DFT results

formula, space group, case, method, mean distance to the closest neighbouring atom [Å], average distance from the Zn site to the atoms in its nearest-neighbour shell [Å]
YPt2Zn3, Imm2, on the lattice of YPt2Au3, DFT (r2SCAN), 2.815, 2.984